DFT results

With r²SCAN+rVV10, we obtain for In₇TlP₈(110) surface (F4̄3m, No. 216) (remark: on the InP side of (110), with the saddle 0.68 eV below the gas) an energy barrier for dissociative chemisorption of H₂S(g) with the chosen functional of 0.00 eV.